Task: estimate the RPBE//r2SCAN+rVV10 result for the reaction O-GaEt2* + H2O + H2O → O-GaEt(OH)* + C2H6 + H2O (co-reactant's ligand exchange; following O-H* + GaEt3 → O-GaEt2* + C2H6; the grafted Ga is bonded to one O and one OH of the surface) on α-cristobalite SiO2(101) with 4.9 single Si-OH groups per nm² (1.63 nm² cell) (remark: not checked against measurements).
Answer: binding energy of both co-adsorbed molecules before reaction, negative if bound -0.87 eV, reaction energy ΔE, separated reactants → separated products -0.86 eV, E_rxn at the most stable site found (separated products vs. separated reactants) -1.32 eV, E(adsorbed products) − E(separated reactants), before desorption -0.72 eV and combined desorption energy of both gas-phase products -0.13 eV